Computed values

1. diamond cubic Si (space group Fd-3m), Sn on Si's site next to interstitial Ni, charge +1, spin 1/2, about Cs symmetry, nucleus: Sn with 4 Si at 2.51 to 2.66 Å and 1 Ni at 2.52 Å, part of the defect, 2.52 Å from the atom with the most spin: PBEsol on HSE06 geometries (remark: sensitive to the k-mesh) integrated spin magnetization in the atom's Voronoi volume 0.053 electrons
2. zinc-blende InP, Pt-for-In substitution, charge +1, spin 1, about Cs symmetry, nucleus: P with 1 Pt at 2.36 Å and 3 In at 2.60 to 2.61 Å, 2.36 Å from the atom with the most spin: PBEsol on HSE06 geometries (remark: the ground state is unsure) integrated spin magnetization in the atom's Voronoi volume 0.229 electrons
3. m-HfO₂, Nb-for-Hf substitution, charge 0, spin 1/2, about C1 symmetry, nucleus: Hf with 7 O at 2.03 to 2.26 Å, 3.28 Å from the atom with the most spin: HSE integrated spin magnetization in the atom's Voronoi volume 0.000 electrons
4. B4 ZnO, Ag–Sn defect pair (Ag_Zn–Sn_Zn), charge +2, spin 1/2, about C1 symmetry, nucleus: Sn with 5 O at 1.96 to 2.15 Å, part of the defect, 3.24 Å from the atom with the most spin: PBEsol on HSE06 geometries integrated spin magnetization in the atom's Voronoi volume -0.001 electrons
5. zinc-blende GaAs (space group F-43m), Ga on As's site next to Ga on As's site, charge +1, spin 1/2, about Cs symmetry, nucleus: Ga with 3 As at 2.44 to 2.46 Å and 1 Ga at 2.56 Å, 2.56 Å from the atom with the most spin, mean of 2 alike: PBEsol on HSE06 geometries (remark: the ground state is unsure) integrated spin magnetization in the atom's Voronoi volume 0.103 electrons
6. ordered Hf₀.₅Zr₀.₅O₂ (space group Pc, no. 7), Mg–Si defect pair (Mg_Hf–Si_Hf), polar orthorhombic phase, Hf and Zr in alternate (001) planes, charge -1, spin 1/2, about C1 symmetry, nucleus: Hf with 7 O at 2.04 to 2.20 Å, 2.04 Å from the atom with the most spin: PBEsol on HSE06 geometries (remark: this charge is never the stable one) integrated spin magnetization in the atom's Voronoi volume -0.012 electrons
7. zinc-blende Si₀.₅Ge₀.₅ (space group F4̄3m, no. 216), Fe-for-Si substitution, an ordered alloy, charge -1, spin 5/2, about Td symmetry, nucleus: Si with 4 Ge at 2.39 to 2.40 Å, 3.93 Å from the atom with the most spin, mean of 12 alike: PBEsol on HSE06 geometries (remark: the ground state is unsure) integrated spin magnetization in the atom's Voronoi volume 0.037 electrons
8. monoclinic ZrO₂, Au-for-Zr substitution, charge -2, spin 1/2, about C1 symmetry, nucleus: Zr with 7 O at 2.00 to 2.28 Å, 3.67 Å from the atom with the most spin: DD-PBE0 on HSE06 geometries integrated spin magnetization in the atom's Voronoi volume 0.007 electrons
9. 4H-SiC, As–Si defect pair (As_Si–Si_C), 4H polytype, charge 0, spin 1/2, on the hexagonal site of C and the quasi-cubic site of Si, about Cs symmetry, nucleus: Si with 3 Si at 2.16 to 2.18 Å and 1 As at 2.21 Å, part of the defect, 2.21 Å from the atom with the most spin: r2SCAN on HSE06 geometries (remark: this charge is never the stable one) integrated spin magnetization in the atom's Voronoi volume -0.003 electrons
10. zinc-blende GaP (space group F4̄3m, no. 216), Si–vacancy defect pair (Si_Ga–V_Ga), charge -1, spin 1/2, about C1 symmetry, nucleus: P with 4 Ga at 2.36 to 2.38 Å, 3.84 Å from the atom with the most spin, the higher in isotropic coupling's size of 2 such: DD-PBE0 on HSE06 geometries integrated spin magnetization in the atom's Voronoi volume 0.038 electrons
11. α-quartz SiO₂ (space group P3₂21, no. 154), Ga–Ga defect pair (Ga_Si–Ga_Si), charge -1, spin 1/2, about C1 symmetry, nucleus: Si with 4 O at 1.59 to 1.62 Å, 3.4 Å from the atom with the most spin: DD-PBE0 on HSE06 geometries integrated spin magnetization in the atom's Voronoi volume 0.000 electrons
12. HfSiO₄ (space group I4₁/amd, no. 141), F–P defect pair (F_O–P_Si), charge -1, spin 1/2, about C1 symmetry, nucleus: P with 3 O at 1.66 to 1.78 Å and 1 Si at 2.45 Å, part of the defect and with the most spin: PBEsol on HSE06 geometries (remark: this charge is never the stable one) integrated spin magnetization in the atom's Voronoi volume 0.463 electrons
13. beta-Si₃N₄, Bi-for-Si substitution, charge -2, spin 1/2, about Cs symmetry, nucleus: Bi with 4 N at 2.17 to 2.55 Å, part of the defect and with the most spin: r2SCAN on HSE06 geometries integrated spin magnetization in the atom's Voronoi volume 0.491 electrons
14. A-type La₂O₃, N–N defect pair (N_O–N_O), charge -1, spin 1/2, on the O site with 6 La at a mean 2.73 Å and the O site with 4 La at a mean 2.39 Å, about Cs symmetry, nucleus: La with 2 N at 2.34 to 2.78 Å and 5 O at 2.37 to 2.83 Å, 2.78 Å from the atom with the most spin, mean of 2 alike: DD-PBE0 on HSE06 geometries (remark: this charge is never the stable one) integrated spin magnetization in the atom's Voronoi volume 0.008 electrons
15. alpha-Ge, substitutional Cd impurity, at the measured lattice, charge 0, spin 1, about C3v symmetry, nucleus: Ge with 4 Ge at 2.45 to 2.46 Å, 3.94 Å from the atom with the most spin, mean of 6 alike: r2SCAN on HSE06 geometries (remark: probably depends on the cell's size; sensitive to the k-mesh) integrated spin magnetization in the atom's Voronoi volume 0.032 electrons